First-principles data

Compound & System & Functional & Remark & Initial-state O 1s core-level shift (CLS) from the mean O binding energy in the defect-free film [eV] & Initial-state contribution to the O 1s binding energy shift, referenced to the same atom with no defect present [eV] \\
\hline
a-InGaZnO (In:Ga:Zn = 3:2:1) & O atom (bonded to 1 In, 1 Ga and 1 Zn; 3.00 Å from the defect) at interstitial H (charge -1; as H on metal; nearest metals Ga at 1.6 Å, Zn at 1.8 Å, Ga at 2.9 Å, Ga at 3.2 Å and In at 3.4 Å) & DFT-r2SCAN & not checked against measurements; a learned potential made the glass; usually not the lowest form at this charge; without the cell's charged background, about 0.2 eV higher per unit of positive charge; with the core hole its sign may differ & -0.03 & -0.04 \\
amorphous oxide of In and Ga in the atomic ratio 1:5 & O atom (bonded to 1 In and 2 Ga; 2.64 Å from the defect) at an O vacancy with one H 3.2 Å away (charge -1; as H on metal; the missing O was bonded to 3 Ga; the metals nearest to the vacant site are Ga at 1.6 Å, In at 1.8 Å, Ga at 2.1 Å, Ga at 3.1 Å and Ga at 3.4 Å) & DFT-r2SCAN & not checked against measurements; a learned potential made the glass; metals trap two of the electrons, and in HSE06 such forms are almost never as stable as charge +1; without the cell's charged background, about 0.2 eV higher per unit of positive charge; with the core hole its sign may differ & -0.41 & 0.17 \\
amorphous oxide of Ga and Zn in the atomic ratio 1:2 & O atom (bonded to 1 Ga and 2 Zn; to 1 Ga and 3 Zn without the defect; 2.14 Å from the defect) at an O vacancy (charge +2; the missing O was bonded to 3 Zn; nearest metals Zn at 1.8 Å, Zn at 1.9 Å, Ga at 3.0 Å, Ga at 3.1 Å and Ga at 3.2 Å) & DFT-r2SCAN & not checked against measurements; a learned potential made the glass; includes a lasting rearrangement of the glass; without the cell's charged background, about 0.2 eV higher per unit of positive charge; with the core hole its sign may differ & -0.06 & 0.39 \\
amorphous In-Zn oxide (In:Zn = 2:1) & O atom (bonded to 4 In; 2.77 Å from the defect) at an O vacancy holding one H (charge -1; as H on metal; the missing O was bonded to 3 In and 1 Zn; nearest metals In at 1.9 Å, In at 2.1 Å, In at 2.6 Å, Zn at 2.7 Å and In at 2.9 Å) & DFT-r2SCAN & not checked against measurements; a learned potential made the glass; it may ionize in a larger cell; metals trap two of the electrons, and in HSE06 such forms are almost never as stable as charge +1; without the cell's charged background, about 0.2 eV higher per unit of positive charge; with the core hole its sign may differ & -0.05 & -0.19 \\
a-InGaZnO (In:Ga:Zn = 1:2:1) & O atom (bonded to 2 In and 2 Zn; 3.99 Å from the defect) at an O vacancy with one H 2.3 Å away (charge -1; as H on metal; the missing O was bonded to 1 In, 2 Ga and 1 Zn; the metals nearest to the vacant site are Ga at 1.6 Å, In at 1.7 Å, Ga at 2.5 Å, Zn at 2.6 Å and In at 3.7 Å) & DFT-r2SCAN & not checked against measurements; a learned potential made the glass; metals trap two of the electrons, and in HSE06 such forms are almost never as stable as charge +1; without the cell's charged background, about 0.2 eV higher per unit of positive charge; with the core hole its sign may differ & -0.35 & -0.24 \\
amorphous In-Zn oxide (In:Zn = 1:3) & O atom (bonded to 2 In and 2 Zn; 3.42 Å from the defect) at an O vacancy with one H 3.5 Å away (charge -1; as H on metal; the missing O was bonded to 1 In and 3 Zn; the metals nearest to the vacant site are Zn at 1.5 Å, Zn at 2.0 Å, Zn at 2.1 Å, In at 2.1 Å and In at 3.5 Å) & DFT-r2SCAN & not checked against measurements; a learned potential made the glass; it may ionize in a larger cell; metals trap two of the electrons, and in HSE06 such forms are almost never as stable as charge +1; without the cell's charged background, about 0.2 eV higher per unit of positive charge; with the core hole its sign may differ & 0.21 & -0.11 \\
amorphous In-Ga-Zn oxide (In:Ga:Zn = 5:1:6) & O atom (bonded to 1 In and 3 Zn; 3.60 Å from the defect) at an O vacancy holding two H (charge 0; as one H on metal and a hydroxyl; the missing O was bonded to 2 In and 1 Ga; nearest metals Ga at 1.9 Å, In at 2.3 Å, In at 2.5 Å, Zn at 3.2 Å and Zn at 3.8 Å) & DFT-r2SCAN & not checked against measurements; a learned potential made the glass; it may ionize in a larger cell; with the core hole its sign may differ & 0.34 & 0.14 \\
a-InGaZnO (In:Ga:Zn = 2:3:1) & O atom (neighbours Ga at 1.81 Å (which has 4 O), Ga at 1.86 Å (4 O); 3.0 Å from the defect) at interstitial H (charge -1; as H on metal; nearest metals In at 1.8 Å, Zn at 1.9 Å, Ga at 2.3 Å, In at 2.6 Å and In at 3.5 Å) & DFT-r2SCAN & not checked against measurements; a learned potential made the glass; usually not the lowest form at this charge; includes a lasting rearrangement of the glass; without the cell's charged background, about 0.2 eV higher per unit of positive charge; with the core hole its sign may differ & -0.34 & -0.54 \\
a-InGaZnO (In:Ga:Zn = 1:3:6) & O atom (bonded to 1 In, 1 Ga and 2 Zn; 3.78 Å from the defect) at interstitial H (charge -1; as a hydroxyl; nearest metals Zn at 2.6 Å, Zn at 2.6 Å, Zn at 2.6 Å, Ga at 2.6 Å and Zn at 2.8 Å) & DFT-r2SCAN & not checked against measurements; a learned potential made the glass; it may ionize in a larger cell; metals trap two of the electrons, and in HSE06 such forms are almost never as stable as charge +1; includes a lasting rearrangement of the glass; without the cell's charged background, about 0.2 eV higher per unit of positive charge; with the core hole its sign may differ & 0.30 & 0.26 \\
amorphous Ga-Zn oxide (Ga:Zn = 2:1) & O atom (bonded to 3 Ga; 3.54 Å from the defect) at interstitial H (charge -1; as a hydroxyl; nearest metals Zn at 2.3 Å, Ga at 2.4 Å, Ga at 2.5 Å, Zn at 2.6 Å and Ga at 3.3 Å) & DFT-r2SCAN & not checked against measurements; a learned potential made the glass; it may ionize in a larger cell; metals trap two of the electrons; without the cell's charged background, about 0.2 eV higher per unit of positive charge; with the core hole its sign may differ & 0.13 & 0.14 \\
a-InGaZnO$_4$ (cooling rate 270 K/ps) & O atom (bonded to 2 In and 1 Zn; 3.08 Å from the defect) at an O vacancy with one H 2.1 Å away (charge -1; as H on metal; the missing O was bonded to 1 Ga and 3 Zn; the metals nearest to the vacant site are Ga at 1.7 Å, Zn at 1.8 Å, Zn at 2.0 Å, Zn at 2.6 Å and Zn at 2.7 Å) & DFT-r2SCAN & not checked against measurements; a learned potential made the glass; it may ionize in a larger cell; metals trap two of the electrons, and in HSE06 such forms are almost never as stable as charge +1; includes a lasting rearrangement of the glass; without the cell's charged background, about 0.2 eV higher per unit of positive charge; with the core hole its sign may differ & -0.52 & -0.12 \\
a-InGaZnO (In:Ga:Zn = 2:1:3) & O atom (bonded to 3 In and 1 Zn; 2.49 Å from the defect) at interstitial H (charge +1; as a hydroxyl; nearest metals Zn at 2.4 Å, In at 2.5 Å, Zn at 2.7 Å, In at 2.7 Å and Ga at 3.0 Å) & DFT-r2SCAN & not checked against measurements; a learned potential made the glass; includes a lasting rearrangement of the glass; without the cell's charged background, about 0.2 eV higher per unit of positive charge; with the core hole its sign may differ & 0.27 & 0.07 \\
amorphous oxide of In and Zn in the atomic ratio 1:1 & O atom (bonded to 2 In and 2 Zn; 3.79 Å from the defect) at interstitial H (charge -1; as H on metal; nearest metals Zn at 1.7 Å, Zn at 1.8 Å, Zn at 2.8 Å, Zn at 3.1 Å and In at 3.5 Å) & DFT-r2SCAN & not checked against measurements; a learned potential made the glass; usually not the lowest form at this charge; without the cell's charged background, about 0.2 eV higher per unit of positive charge; with the core hole its sign may differ & -0.02 & -0.03 \\
amorphous In-Ga oxide (In:Ga = 2:1) & O atom (bonded to 2 In and 1 Ga; 3.05 Å from the defect) at an O vacancy holding two H (charge +2; as one H on metal and a hydroxyl; the missing O was bonded to 4 In; nearest metals In at 2.1 Å, In at 2.2 Å, In at 2.5 Å, In at 2.6 Å and Ga at 3.6 Å) & DFT-r2SCAN & not checked against measurements; a learned potential made the glass; without the cell's charged background, about 0.2 eV higher per unit of positive charge; with the core hole its sign may differ & -0.02 & 0.18 \\
amorphous oxide of Ga and Zn in the atomic ratio 1:1 & O atom (bonded to 2 Ga and 2 Zn; to 2 Ga and 1 Zn without the defect; 3.65 Å from the defect) at an O vacancy (charge +2; the missing O was bonded to 1 Ga and 3 Zn; nearest metals Ga at 2.2 Å, Zn at 2.7 Å, Zn at 2.8 Å, Zn at 2.8 Å and Zn at 3.1 Å) & DFT-r2SCAN & not checked against measurements; a learned potential made the glass; includes a lasting rearrangement of the glass; without the cell's charged background, about 0.2 eV higher per unit of positive charge; with the core hole its sign may differ & 0.82 & 0.39 \\
amorphous In-Ga oxide (In:Ga = 1:2) & O atom (bonded to 2 In and 1 Ga; to 3 In and 1 Ga without the defect; 3.96 Å from the defect) at an O vacancy holding one H (charge -1; as H on metal; the missing O was bonded to 3 In and 1 Ga; nearest metals Ga at 1.8 Å, In at 2.2 Å, In at 2.4 Å, In at 2.7 Å and Ga at 2.8 Å) & DFT-r2SCAN & not checked against measurements; a learned potential made the glass; metals trap two of the electrons, and in HSE06 such forms are almost never as stable as charge +1; includes a lasting rearrangement of the glass; without the cell's charged background, about 0.2 eV higher per unit of positive charge; with the core hole its sign may differ & -0.55 & -0.23 \\
amorphous oxide of Ga and Zn in the atomic ratio 1:5 & O atom (bonded to 1 Ga and 2 Zn; 3.69 Å from the defect) at an O vacancy (charge 0; the missing O was bonded to 1 Ga and 3 Zn; nearest metals Ga at 1.6 Å, Zn at 1.7 Å, Zn at 2.6 Å, Zn at 2.8 Å and Ga at 3.2 Å) & DFT-r2SCAN & not checked against measurements; a learned potential made the glass; with the core hole its sign may differ & -0.30 & -0.11 \\
a-InGaZnO (In:Ga:Zn = 1:1:2) & O atom (bonded to 2 In and 2 Zn; 2.90 Å from the defect) at an O vacancy holding one H (charge +1; as H on metal; the missing O was bonded to 2 In and 2 Zn; nearest metals Zn at 1.7 Å, In at 2.2 Å, In at 2.5 Å, Zn at 2.7 Å and Ga at 3.2 Å) & DFT-r2SCAN & not checked against measurements; a learned potential made the glass; without the cell's charged background, about 0.2 eV higher per unit of positive charge; with the core hole its sign may differ & 0.37 & 0.32 \\
amorphous oxide of In and Ga in the atomic ratio 3:1 & O atom (bonded to 3 In; 1.97 Å from the defect) at interstitial H (charge +1; as a hydroxyl; nearest metals In at 2.4 Å, In at 2.6 Å, In at 2.6 Å, In at 2.8 Å and In at 2.9 Å) & DFT-r2SCAN & not checked against measurements; a learned potential made the glass; without the cell's charged background, about 0.2 eV higher per unit of positive charge; with the core hole its sign may differ & 0.47 & 0.26 \\
a-InGaZnO (In:Ga:Zn = 2:1:1) & O atom (bonded to 2 Ga and 2 Zn; 2.90 Å from the defect) at an O vacancy holding one H (charge -1; as H on metal; the missing O was bonded to 1 Ga and 2 Zn; nearest metals Zn at 1.6 Å, Ga at 1.6 Å, Zn at 2.6 Å, Zn at 2.7 Å and Zn at 3.4 Å) & DFT-r2SCAN & not checked against measurements; a learned potential made the glass; it may ionize in a larger cell; metals trap two of the electrons, and in HSE06 such forms are almost never as stable as charge +1; without the cell's charged background, about 0.2 eV higher per unit of positive charge; with the core hole its sign may differ & 0.73 & -0.23 \\
amorphous oxide of In and Zn in the atomic ratio 1:2 & O atom (bonded to 3 In and 1 Zn; 2.70 Å from the defect) at an O vacancy holding one H (charge +1; as H on metal; the missing O was bonded to 5 Zn; nearest metals Zn at 1.9 Å, Zn at 2.0 Å, Zn at 2.1 Å, Zn at 2.4 Å and Zn at 2.5 Å) & DFT-r2SCAN & not checked against measurements; a learned potential made the glass; without the cell's charged background, about 0.2 eV higher per unit of positive charge; with the core hole its sign may differ & 0.17 & -0.07 \\
amorphous oxide of In and Ga in the atomic ratio 1:1 & O atom (bonded to 2 In and 1 Ga; 3.19 Å from the defect) at interstitial H (charge -1; as H on metal; nearest metals Ga at 1.6 Å, In at 2.0 Å, Ga at 2.7 Å, In at 2.7 Å and Ga at 3.3 Å) & DFT-r2SCAN & not checked against measurements; a learned potential made the glass; usually not the lowest form at this charge; without the cell's charged background, about 0.2 eV higher per unit of positive charge; with the core hole its sign may differ & -0.13 & 0.14 \\
a-InGaZnO (In:Ga:Zn = 10:1:1) & O atom (bonded to 3 In; 2.20 Å from the defect) at an O vacancy (charge +2; the missing O was bonded to 3 In and 1 Zn; nearest metals In at 2.0 Å, Zn at 2.2 Å, In at 2.2 Å, In at 2.9 Å and Zn at 3.1 Å) & DFT-r2SCAN & not checked against measurements; a learned potential made the glass; includes a lasting rearrangement of the glass; without the cell's charged background, about 0.2 eV higher per unit of positive charge; with the core hole its sign may differ & 0.31 & 0.47 \\
amorphous Ga$_2$O$_3$ (a-Ga$_2$O$_3$) & O atom (bonded to 3 Ga; 3.80 Å from the defect) at interstitial H (charge +1; as a hydroxyl; nearest metals Ga at 2.4 Å, Ga at 2.5 Å, Ga at 2.8 Å, Ga at 3.0 Å and Ga at 3.1 Å) & DFT-r2SCAN & not checked against measurements; a learned potential made the glass; includes a lasting rearrangement of the glass; without the cell's charged background, about 0.2 eV higher per unit of positive charge; with the core hole its sign may differ & 0.18 & 0.14 \\
amorphous oxide of Ga and Zn in the atomic ratio 5:1 & O atom (bonded to 2 Ga and 1 Zn; to 3 Ga without the defect; 2.92 Å from the defect) at an O vacancy (charge 0; the missing O was bonded to 2 Ga and 1 Zn; nearest metals Ga at 1.3 Å, Zn at 1.8 Å, Ga at 2.4 Å, Ga at 2.9 Å and Zn at 3.5 Å) & DFT-r2SCAN & not checked against measurements; a learned potential made the glass; with the core hole its sign may differ & -0.07 & -0.28 \\
a-InGaZnO (In:Ga:Zn = 1:1:4) & O atom (bonded to 1 In and 3 Zn; 2.82 Å from the defect) at an O vacancy with one H 4.2 Å away (charge -1; as H on metal; the missing O was bonded to 1 In and 3 Zn; the metals nearest to the vacant site are Ga at 1.5 Å, In at 1.8 Å, Zn at 2.5 Å, Zn at 2.6 Å and Zn at 3.3 Å) & DFT-r2SCAN & not checked against measurements; a learned potential made the glass; metals trap two of the electrons, and in HSE06 such forms are almost never as stable as charge +1; without the cell's charged background, about 0.2 eV higher per unit of positive charge; with the core hole its sign may differ & 0.18 & -0.05 \\
a-InGaZnO (In:Ga:Zn = 4:1:1) & O atom (bonded to 3 In and 1 Zn; 2.61 Å from the defect) at an O vacancy with one H 3.6 Å away (charge -1; as H on metal; the missing O was bonded to 2 In, 1 Ga and 1 Zn; the metals nearest to the vacant site are Zn at 1.8 Å, In at 1.8 Å, Zn at 2.5 Å, In at 2.7 Å and In at 3.5 Å) & DFT-r2SCAN & not checked against measurements; a learned potential made the glass; it may ionize in a larger cell; metals trap two of the electrons, and in HSE06 such forms are almost never as stable as charge +1; without the cell's charged background, about 0.2 eV higher per unit of positive charge; with the core hole its sign may differ & -0.19 & 0.21 \\
a-InGaZnO (In:Ga:Zn = 5:1:3) & O atom (bonded to 2 In and 2 Zn; 2.87 Å from the defect) at an O vacancy (charge +2; the missing O was bonded to 3 In and 1 Zn; nearest metals Zn at 2.2 Å, In at 2.4 Å, In at 2.5 Å, In at 2.6 Å and In at 3.0 Å) & DFT-r2SCAN & not checked against measurements; a learned potential made the glass; without the cell's charged background, about 0.2 eV higher per unit of positive charge; with the core hole its sign may differ & 0.71 & 0.43 \\
amorphous In$_2$O$_3$ (a-In$_2$O$_3$) & O atom (bonded to 4 In; 2.59 Å from the defect) at an O vacancy (charge 0; the missing O was bonded to 4 In; nearest metals In at 1.7 Å, In at 2.0 Å, In at 2.3 Å, In at 2.7 Å and In at 3.4 Å) & DFT-r2SCAN & not checked against measurements; a learned potential made the glass; with the core hole its sign may differ & 0.48 & 0.19 \\
amorphous oxide of In and Zn in the atomic ratio 5:1 & O atom (bonded to 4 In; 3.33 Å from the defect) at an O vacancy (charge 0; the missing O was bonded to 3 In; nearest metals In at 1.7 Å, In at 1.8 Å, In at 2.1 Å, In at 3.5 Å and In at 3.8 Å) & DFT-r2SCAN & not checked against measurements; a learned potential made the glass; it may ionize in a larger cell; with the core hole its sign may differ & 0.17 & 0.20 \\
amorphous In-Ga-Zn oxide (In:Ga:Zn = 3:1:1) & O atom (of a hydroxyl; neighbours Ga at 1.93 Å (which has 4 O), Zn at 2.08 Å (5 O), In at 2.22 Å (6 O); H at 1.015 Å; 1.01 Å from the defect) at interstitial H (charge -1; as a hydroxyl; nearest metals Ga at 2.4 Å, Zn at 2.5 Å, In at 2.6 Å, In at 2.8 Å and In at 2.9 Å) & DFT-r2SCAN & not checked against measurements; a learned potential made the glass; it may ionize in a larger cell; metals trap two of the electrons, and in HSE06 such forms are almost never as stable as charge +1; includes a lasting rearrangement of the glass; without the cell's charged background, about 0.2 eV higher per unit of positive charge; with the core hole its sign may differ & 1.31 & 1.21 \\
amorphous oxide of In and Zn in the atomic ratio 1:5 & O atom (bonded to 1 In and 3 Zn; 3.10 Å from the defect) at interstitial H (charge -1; as H on metal; nearest metals In at 1.8 Å, Zn at 1.8 Å, Zn at 2.8 Å, Zn at 2.9 Å and Zn at 3.0 Å) & DFT-r2SCAN & not checked against measurements; a learned potential made the glass; usually not the lowest form at this charge; without the cell's charged background, about 0.2 eV higher per unit of positive charge; with the core hole its sign may differ & -0.26 & -0.29 \\